Simulation summary

formula & symmetry & system & functional & change in distance of the outermost N atoms from the slab midplane on relaxation [Å] \\
\hline
KLaFe(CN)6 (potassium lanthanum hexacyanoferrate(II)) & P-31c & (10-12) surface, terminated by N over N (out of C2N), 2 C (out of C2N) and N & DFT-r2SCAN & -0.96 \\